When SiGe in P3m1, no. 156 is calculated with PET-OMat-S (machine-learned potential), the ΔEf is 0.02 eV atom⁻¹.
We ran PBE+D3(BJ) on Mo2SSe3 in P-6m2 and found that its ΔEf is -0.76 eV atom⁻¹.
When PbHgSeTe in R3m, no. 160 is calculated with revTPSS (remark: doubtful: it includes the strain energy of another functional's geometry), the ΔEf is -0.17 eV atom⁻¹.
When WPtS2Se2 in Imm2, no. 44 is calculated with PBEsol (remark: doubtful: it includes the strain energy of another functional's geometry), the ΔEf is -0.33 eV atom⁻¹.
We ran PBEsol on Cu6SeS5 in Cm, no. 8 and found that its ΔEf is -0.22 eV atom⁻¹.
We ran PBE on GaAl2P3 in Cmc21 (Cmc21 order with 56% unlike pairs) and found that its ΔEf is -0.56 eV atom⁻¹.
We ran PBE+U on CaCuMnF6 in P-31c and found that its ΔEf is -2.98 eV atom⁻¹.
We ran PBE on RbNdFe4As4 in P4/mmm, no. 123 and found that its ΔEf is -0.44 eV atom⁻¹.